Calculated properties

[r2SCAN] SnSe with 10^19.05 sodium dopant atoms per cubic centimetre, synthesized at 700 °C with the anion share set to 0.6: log₁₀ of the hole density in cm⁻³ = 20.18, log10 of the solubility limit in cm⁻³ = 20.62, dopant supersaturation = -0.444 eV
[r2SCAN] MoS2 with 10^20.5 niobium dopant atoms per cubic centimetre, synthesized at 1100 °C with the anion share set to 0.3 (remark: an upper limit): log10 of the compensating charge concentration in cm⁻³ = 12
[DFT-r2SCAN] WReSi3 (P4/nmm): density = 11.23 g cm⁻³, E_coh = 6.10 eV atom⁻¹, electronic DOS g(E_F) = 0.413 per eV per atom
[DFT-r2SCAN] RbAlMo2O8 (C2/m): r2SCAN electronic dielectric constant = 2.82
[PBE] Pt/Ir/Pt(111) (ε = +1%): lowest second-layer exchange energy = 0.31 eV, oxygen reduction overvoltage = 0.816 V, hydrogen overvoltage = 0.27 V, dissolution potential = 1.38 V
[DFT-r2SCAN] ScBe2 (P6/mmm): density = 2.53 g cm⁻³, E_coh = 3.93 eV atom⁻¹, electronic DOS g(E_F) = 0.479 per eV per atom
[r2SCAN+rVV10] YAlO3 (R-3c): magnetic moment = 0.0 Bohr magnetons per atom
[r2SCAN+rVV10] InTiSBr5 (P2/m), orbitals: Br In S Ti: calculated smallest direct bandgap minus fundamental bandgap of an isolated layer = 0.04 eV, isolated-layer ionization energy IE (work function if metallic) = 7.33 eV, ΔE_vac across an isolated layer = 0.00 eV, calculated bulk-to-monolayer band-gap widening = 0.10 eV, total magnetic moment per area of an isolated single layer = 0 μB per nm²
[DFT-r2SCAN] K3BaH5 (P-3m1), neutral hydrogen vacancy (V_H): formation energy of a vacancy of the most electronegative species = 0.99 eV, change in total cell magnetization due to one vacancy = 1 Bohr magnetons
[PBEsol] GaN: GaN with 1 C, 1 O and 1 H added, and 2 Ga and 1 N removed, structure 360b00: relative energy (starting structure = 0) = -14.96 eV
[DFT-r2SCAN] CsSrPd3Sb3 (C2/m): density = 6.95 g cm⁻³, formation energy with respect to competing phases = 37 meV atom⁻¹, E_coh = 3.51 eV atom⁻¹, electronic DOS g(E_F) = 0.52 per eV per atom
[r2SCAN+rVV10] K2PdF4 (P4/mmm), ISPIN = 1: formation energy = -2.4 eV atom⁻¹
[DFT-HSE06] SnB2O3F2 (P31m): calculated smallest direct band-gap energy E_g,dir = 6.01 eV
[PET-MAD] Tb2Mg3Ni2(0 1 0) surface (Cmmm): MLIP molecular adsorption energy of CH4 (MLIP-relaxed structures) = -0.28 eV, CH4 dissociation final-state energy E_FS (adjacent fragments, ML potential energies and geometries) = -0.99 eV
[DFT-r2SCAN] HoNiAl4 (Cmcm) (remark: 4f moments left out): magnetic moment = 0.0 Bohr magnetons per atom
[DFT-r2SCAN] AcPtSb(1 0 0) surface (F-43m): ionization energy = 3.6 eV